DFT results

## InGaZnO4 (amorphous, quench rate = 3 K/ps), O atom (bonded to 1 In and 2 Ga; to 2 In and 1 Ga without the defect; 1.63 Å from the defect) at interstitial H (charge -1; as a hydroxyl; nearest metals Ga at 2.2 Å, In at 2.5 Å, Zn at 2.6 Å, Ga at 2.7 Å and Ga at 2.8 Å)
DFT (r2SCAN) results
remark: such values missed their lab check; a learned potential made the glass; it may ionize in a larger cell; metals trap two of the electrons, and in HSE06 such forms are almost never as stable as charge +1; includes a lasting rearrangement of the glass
¹⁷O quadrupolar coupling constant C_Q: -3.97 MHz
EFG asymmetry parameter η: 0.84